Calculated properties

| formula | case | theory | remark | result |
|---|---|---|---|---|
| Ga-Zn-O in the amorphous phase (Ga:Zn at. ratio 1:2) | Zn atom (bonded to 4 O; 3.96 Å from the defect) at interstitial H (charge +1; as a hydroxyl; nearest metals Zn at 2.2 Å, Ga at 2.5 Å, Zn at 2.5 Å, Zn at 2.9 Å and Ga at 3.0 Å) | DFT-r2SCAN | such values missed their lab check; a learned potential made the glass; the sign means little, as η is near 1 | C_Q (e²qQ/h) of ⁶⁷Zn -11.2 MHz; quadrupole asymmetry parameter η 0.97 |
| a-InGaZnO (In:Ga:Zn = 2:1:2) | Zn atom (bonded to 4 O at 1.94 to 2.08 Å), pristine, quenched model 7 | HSE06 on r²SCAN geometries | such values missed their lab check; a learned potential made the glass | C_Q (e²qQ/h) of ⁶⁷Zn -26.2 MHz |
| In-Zn-O in the amorphous phase (In:Zn at. ratio 2:1) | Zn atom (bonded to 5 O; 3.81 Å from the defect) at an O vacancy (charge +2; the missing O was bonded to 4 In; nearest metals In at 2.1 Å, In at 2.3 Å, In at 2.5 Å, In at 2.6 Å and In at 3.3 Å) | HSE06 on r²SCAN geometries | such values missed their lab check; a learned potential made the glass; the sign means little, as η is near 1 | C_Q (e²qQ/h) of ⁶⁷Zn -18.6 MHz |
| Ga-Zn-O in the amorphous phase (Ga:Zn at. ratio 1:1) | Zn atom (bonded to 4 O; 2.28 Å from the defect) at interstitial H (charge -1; as H on metal; nearest metals Zn at 1.7 Å, Zn at 1.8 Å, Zn at 2.3 Å, Zn at 2.4 Å and Zn at 2.7 Å) | DFT-r2SCAN | such values missed their lab check; a learned potential made the glass; usually not the lowest form at this charge; includes a lasting rearrangement of the glass | C_Q (e²qQ/h) of ⁶⁷Zn 11.8 MHz; quadrupole asymmetry parameter η 0.68 |
| Ga-Zn-O in the amorphous phase (Ga:Zn at. ratio 1:5) | Zn atom (bonded to 4 O at 1.93 to 2.10 Å), pristine, quenched model 4 | HSE06 on r²SCAN geometries | such values missed their lab check; a learned potential made the glass | C_Q (e²qQ/h) of ⁶⁷Zn 11.8 MHz |
| In-Zn-O in the amorphous phase (In:Zn at. ratio 1:2) | Zn atom (bonded to 3 O; to 4 O without the defect; 2.65 Å from the defect) at an O vacancy (charge +2; the missing O was bonded to 2 In and 2 Zn; nearest metals Zn at 2.2 Å, In at 2.5 Å, Zn at 2.6 Å, In at 2.6 Å and Zn at 3.3 Å) | LAK on r²SCAN geometries | such values missed their lab check; a learned potential made the glass | C_Q (e²qQ/h) of ⁶⁷Zn 58.1 MHz |
| amorphous In-Ga-Zn oxide (In:Ga:Zn = 3:2:1) | Zn atom (bonded to 4 O at 1.92 to 2.07 Å), defect-free, quenched sample 5 | HSE06 on r²SCAN geometries | such values missed their lab check; a learned potential made the glass | C_Q (e²qQ/h) of ⁶⁷Zn 23.1 MHz |
| In-Zn-O in the amorphous phase (In:Zn at. ratio 1:3) | Zn atom (bonded to 4 O; 2.30 Å from the defect) at interstitial H (charge +1; as a hydroxyl; nearest metals Zn at 2.2 Å, Zn at 2.3 Å, Zn at 2.5 Å, Zn at 2.7 Å and Zn at 2.7 Å) | LAK on r²SCAN geometries | such values missed their lab check; a learned potential made the glass; the sign means little, as η is near 1 | C_Q (e²qQ/h) of ⁶⁷Zn -17.1 MHz |
| amorphous In-Zn oxide (In:Zn = 1:5) | Zn atom (bonded to 4 O; 2.70 Å from the defect) at interstitial H (charge -1; as a hydroxyl; nearest metals Zn at 2.4 Å, Zn at 2.4 Å, Zn at 2.7 Å, Zn at 2.7 Å and Zn at 3.0 Å) | LAK on r²SCAN geometries | such values missed their lab check; a learned potential made the glass; it may ionize in a larger cell; metals trap two of the electrons, and in HSE06 such forms are almost never as stable as charge +1; includes a lasting rearrangement of the glass | C_Q (e²qQ/h) of ⁶⁷Zn 26.0 MHz |
| amorphous In-Ga-Zn oxide (In:Ga:Zn = 2:3:1) | Zn atom (bonded to 4 O; 3.39 Å from the defect) at interstitial H (charge -1; as H on metal; nearest metals Ga at 1.6 Å, In at 1.9 Å, Ga at 2.9 Å, In at 3.3 Å and Ga at 3.4 Å) | DFT-r2SCAN | such values missed their lab check; a learned potential made the glass; usually not the lowest form at this charge; includes a lasting rearrangement of the glass | C_Q (e²qQ/h) of ⁶⁷Zn 10.0 MHz; quadrupole asymmetry parameter η 0.19 |
| amorphous In-Ga-Zn oxide (In:Ga:Zn = 2:1:3) | Zn atom (bonded to 5 O; to 4 O without the defect; 2.19 Å from the defect) at an O vacancy (charge +2; the missing O was bonded to 2 Ga and 1 Zn; nearest metals Ga at 1.4 Å, Zn at 2.2 Å, Ga at 2.5 Å, Zn at 2.7 Å and Zn at 2.8 Å) | LAK on r²SCAN geometries | such values missed their lab check; a learned potential made the glass; includes a lasting rearrangement of the glass | C_Q (e²qQ/h) of ⁶⁷Zn 11.1 MHz |
| In-Zn-O in the amorphous phase (In:Zn at. ratio 1:1) | Zn atom (bonded to 4 O; 2.85 Å from the defect) at an O vacancy holding two H (charge +2; as one H on metal and a hydroxyl; the missing O was bonded to 3 In and 1 Zn; nearest metals Zn at 1.8 Å, In at 2.2 Å, In at 2.3 Å, In at 2.8 Å and In at 3.0 Å) | HSE06 on r²SCAN geometries | such values missed their lab check; a learned potential made the glass | C_Q (e²qQ/h) of ⁶⁷Zn 11.3 MHz |
| a-InGaZnO (In:Ga:Zn = 1:3:2) | Zn atom (bonded to 3 O and 1 H; to 4 O without the defect; 1.75 Å from the defect) at an O vacancy holding two H (charge 0; as two H on metals; the missing O was bonded to 1 Ga and 3 Zn; nearest metals Zn at 1.7 Å, Zn at 2.0 Å, Ga at 2.3 Å, Zn at 2.9 Å and Ga at 3.2 Å) | LAK on r²SCAN geometries | such values missed their lab check; a learned potential made the glass | C_Q (e²qQ/h) of ⁶⁷Zn -13.8 MHz |
| In-Zn-O in the amorphous phase (In:Zn at. ratio 5:1) | Zn atom (bonded to 5 O; 2.56 Å from the defect) at interstitial H (charge -1; as a hydroxyl; nearest metals Zn at 2.3 Å, Zn at 2.6 Å, In at 2.7 Å, In at 2.7 Å and In at 3.0 Å) | HSE06 on r²SCAN geometries | such values missed their lab check; a learned potential made the glass; it may ionize in a larger cell; metals trap two of the electrons, and in HSE06 such forms are almost never as stable as charge +1; includes a lasting rearrangement of the glass | C_Q (e²qQ/h) of ⁶⁷Zn 24.9 MHz |
| a-InGaZnO (In:Ga:Zn = 1:1:4) | Zn atom (bonded to 4 O; 3.47 Å from the defect) (the lower in coupling of 2 such) at an O vacancy (charge 0; the missing O was bonded to 2 Ga and 2 Zn; nearest metals Ga at 1.5 Å, Ga at 1.6 Å, Zn at 2.5 Å, Zn at 2.8 Å and Zn at 3.3 Å) | DFT-r2SCAN | such values missed their lab check; a learned potential made the glass; includes a lasting rearrangement of the glass | C_Q (e²qQ/h) of ⁶⁷Zn -7.8 MHz; quadrupole asymmetry parameter η 0.04 |
| amorphous In-Ga-Zn oxide (In:Ga:Zn = 1:3:6) | Zn atom (with a share of the trapped electrons; neighbours O at 1.95, 2.01 and 2.04 Å; nearest metal In at 2.60 Å; 4.8 Å from the defect) at interstitial H (charge -1; as a hydroxyl; nearest metals Ga at 2.5 Å, Zn at 2.7 Å, Ga at 2.8 Å, Zn at 2.9 Å and In at 2.9 Å) | DFT-r2SCAN | such values missed their lab check; a learned potential made the glass; metals trap two of the electrons, and in HSE06 such forms are almost never as stable as charge +1; includes a lasting rearrangement of the glass | C_Q (e²qQ/h) of ⁶⁷Zn 19.1 MHz; quadrupole asymmetry parameter η 0.44 |
| amorphous InGaZnO4 of low density (5.24 g/cm³) | Zn atom (bonded to 5 O; to 4 O without the defect; 3.52 Å from the defect) at an O vacancy holding one H (charge -1; as H on metal; the missing O was bonded to 2 In and 1 Zn; nearest metals In at 1.5 Å, In at 1.8 Å, Zn at 2.1 Å, Ga at 3.3 Å and Zn at 3.5 Å) | HSE06 on r²SCAN geometries | such values missed their lab check; a learned potential made the glass; it may ionize in a larger cell; metals trap two of the electrons, and in HSE06 such forms are almost never as stable as charge +1 | C_Q (e²qQ/h) of ⁶⁷Zn -24.5 MHz |
| Ga-Zn-O in the amorphous phase (Ga:Zn at. ratio 5:1) | Zn atom (bonded to 4 O at 1.92 to 2.00 Å), pristine, quenched model 5 | DFT-r2SCAN | such values missed their lab check; a learned potential made the glass; the sign means little, as η is near 1 | C_Q (e²qQ/h) of ⁶⁷Zn -13.0 MHz; quadrupole asymmetry parameter η 0.97 |
| a-InGaZnO (In:Ga:Zn = 1:4:1) | Zn atom (bonded to 5 O; 3.90 Å from the defect) at an O vacancy holding one H (charge +1; as H on metal; the missing O was bonded to 1 In, 2 Ga and 1 Zn; nearest metals Ga at 1.8 Å, Zn at 2.1 Å, Ga at 2.3 Å, In at 2.4 Å and Ga at 3.5 Å) | LAK on r²SCAN geometries | such values missed their lab check; a learned potential made the glass | C_Q (e²qQ/h) of ⁶⁷Zn 26.2 MHz |
| amorphous Ga-Zn oxide (Ga:Zn = 2:1) | Zn atom (bonded to 4 O at 1.94 to 2.27 Å), defect-free, quenched sample 5 | HSE06 on r²SCAN geometries | such values missed their lab check; a learned potential made the glass; the sign means little, as η is near 1 | C_Q (e²qQ/h) of ⁶⁷Zn 22.5 MHz |
| a-InGaZnO (In:Ga:Zn = 1:2:1) | Zn atom (bonded to 4 O at 1.92 to 1.99 Å), pristine, quenched model 5 | DFT-r2SCAN | such values missed their lab check; a learned potential made the glass | C_Q (e²qQ/h) of ⁶⁷Zn 17.3 MHz; quadrupole asymmetry parameter η 0.28 |